DFT results

crystal  symmetry  case  functional  remark  cell volume per atom [Å^3/atom]
Hf4ZrNbN6  P3m1  +3% biaxial strain in the (0001) plane  DFT-r2SCAN  -  11.8
Ga$_{3}$P$_{2}$N  Cc  -0.8% axial strain in the [010] direction  SevenNet-l3i5 (machine-learned potential)  -  17.2
PtRu2  P-3m1  -  DFT-PBEsol  -  13.9
GeSSe  P3m1  -  PET-MAD-S 1.6+D3(BJ) (machine-learned potential)  -  21.2
orthorhombic ZnSiN$_{2}$  -  -  DFT-PBEsol  -  10.3
ordered Sn$_{0.125}$Si$_{0.875}$  P3m1  -1% (0001) biaxial strain  PET-MAD-S 1.6 (machine-learned potential)  -  21.5
ordered Mg$_{0.5}$Zn$_{0.5}$S$_{0.75}$Se$_{0.25}$  P3m1  -  PET-OMat-S (machine-learned potential)  -  22.5
HfMoCN  P3m1  -  PET-OMAD-S (machine-learned potential)  -  11.0
W6Mo  R-3  +4.5% biaxial strain in the (0001) plane  DFT-r2SCAN  -  16.9
Ti3NiSi4  Pmm2  at 8 GPa  DFT-PBE  -  13.5
Ga$_{2}$Al$_{2}$NAs$_{3}$  Cm  -  PBE+D3(BJ)  -  19.8
AlB7N8  Fmm2  -  MACE-MPA-0+D3(BJ) (machine-learned potential)  doubtful: it relaxed to a cell whose proportions differ from the given one's by over 8%  10.7
ordered W$_{0.75}$Mo$_{0.25}$S$_{0.75}$Se$_{1.25}$  Cm  -  GFN1-xTB (tight binding)  -  18.3
GeSi$_{2}$  Cm  -  PET-MAD-S 1.6 (machine-learned potential)  -  21.0
Cd$_{2}$AsCl  R3m  +0.8% (0001) biaxial strain  PET-OMAD-S (machine-learned potential)  -  29.2
ordered ScIn$_{0.5}$Ga$_{0.5}$O$_{3}$  R3  +1% (0001) biaxial strain  MACE-MPA-0 (machine-learned potential)  -  11.9
ordered WS$_{1.25}$Se$_{0.75}$  Cm  Cm-ordered, unlike-pair fraction 45%  PET-OMat-S+D3(BJ) (machine-learned potential)  -  18.4
ordered Cd$_{0.1}$Zn$_{0.9}$  Amm2  at p = 5 GPa  DFT-r2SCAN  -  14.2
In$_{6}$AsSb$_{5}$  P3m1  +1% (0001) biaxial strain  DFT-PBEsol  -  34.0
ordered SnS$_{0.5}$Se$_{0.5}$  Pmn2$_{1}$  at p = 1.5 GPa  optB88-vdW  -  26.9
CdZnS2  P3m1  +1.2% biaxial strain in the (0001) plane  DFT-PBEsol  -  22.6
Cd$_{3}$SeTe$_{2}$  Cm  -1% axial strain in the [001] direction  MACE-MPA-0 (machine-learned potential)  -  34.4
ThTc$_{2}$Si$_{2}$  I4/mmm  -0.8% (001) biaxial strain  DFT-r2SCAN  -  17.7
Ba$_{3}$SnNb$_{2}$O$_{9}$  P$\bar{3}$m1  -  DFT-PBEsol  -  15.2